{"compound": "Cu-site Ti at the symmetric tilt grain boundary with (101) boundary plane and [010] tilt axis in θ-CuAl2", "system": "substituting for Cu on the boundary plane, one solute atom per 0.92 nm²", "method": "DFT-r2SCAN", "remark": "not checked against measurements; a lower structure of the clean boundary exists", "bulk-to-segregation-site energy difference for the solute, substitutional in bulk CuAl2 as reference (negative = exothermic segregation) [eV]": -0.26}